Formula & Symmetry & Case & Functional & Result \\
\hline
Pb$_2$HfZrO$_6$ & #123 & - & DFT (r2SCAN) & crystallographic density D$_x$ 9.090 g/cm3; ⟨d$_{NN}$⟩ 2.240 Å; a 4.145 Å; c 8.293 Å; Pb-site bond length averaged over the 12 nearest neighbours 2.932 Å \\
Sn$_2$Ge$_3$Se$_5$ & #12 & - & DFT (PBEsol) & crystallographic density D$_x$ 6.028 g/cm3; ⟨d$_{NN}$⟩ 2.797 Å; a 13.47 Å; unit-cell parameter b 4.037 Å; c 9.887 Å; β angle of the conventional unit cell 119.5 deg \\
SnGe$_2$C$_3$ & #9 & Cc order & DFT (PBEsol) & crystallographic density D$_x$ 6.323 g/cm3; ⟨d$_{NN}$⟩ 2.003 Å; a 5.777 Å; unit-cell parameter b 10.02 Å; c 5.765 Å; β angle of the conventional unit cell 109.2 deg \\
Sc5GaN6 & P4/mmm & - & DFT (PBEsol) & crystallographic density D$_x$ 4.782 g/cm3; ⟨d$_{NN}$⟩ 2.186 Å; a 3.146 Å; c 13.28 Å; Ga-site bond length averaged over the 6 nearest neighbours 2.200 Å \\
Ag$_3$Bi$_2$SbO$_6$ & #164 & - & DFT (r2SCAN) & crystallographic density D$_x$ 8.773 g/cm3; ⟨d$_{NN}$⟩ 2.432 Å; a 3.548 Å; c 16.66 Å; O-site bond length averaged over the 6 nearest neighbours 2.478 Å \\
CdBe$_3$F$_8$ & #12 & - & DFT (PBEsol) & crystallographic density D$_x$ 4.404 g/cm3; ⟨d$_{NN}$⟩ 1.719 Å; a 8.370 Å; unit-cell parameter b 5.988 Å; c 4.396 Å; β angle of the conventional unit cell 94.20 deg \\
CuSeO4 & Cmcm & - & DFT (PBE) & crystallographic density D$_x$ 4.491 g/cm3; ⟨d$_{NN}$⟩ 1.730 Å; a 5.583 Å; unit-cell parameter b 8.163 Å; c 6.703 Å; Cu-site bond length averaged over the 6 nearest neighbours 2.120 Å \\
KNa$_2$AsO$_4$ & #121 & - & DFT (PBEsol) & crystallographic density D$_x$ 3.102 g/cm3; ⟨d$_{NN}$⟩ 1.990 Å; a 5.728 Å; c 7.308 Å; Na-site bond length averaged over the 4 nearest neighbours 2.286 Å \\